Computed values

Formula & Symmetry & Case & Functional & Remark & n at 589 nm & Extinction coefficient k at 193 nm \\
\hline
CsCl-type TiRu & - & - & GGA-PBEsol & doubtful: two programs disagree under PBEsol & 5.686 & 2.870 \\
Ti$_2$Ru$_2$In & P4/mbm, no. 127 & using the Ti$_2$Ni$_2$In cell parameters & r²SCAN & doubtful: two programs disagree under PBEsol & 3.191 & 2.591 \\